Q: What does r²SCAN give for perovskite SrHfS3 [Pnma]?
A: The rms displacement at 298 K (Sr, a) is 0.100 Å, the rms displacement at 298 K (Sr, b) is 0.111 Å, the rms displacement at 298 K (Sr, c) is 0.116 Å, the rms displacement at 298 K (Hf, a) is 0.081 Å, the rms displacement at 298 K (Hf, b) is 0.080 Å and the rms displacement at 298 K (Hf, c) is 0.085 Å.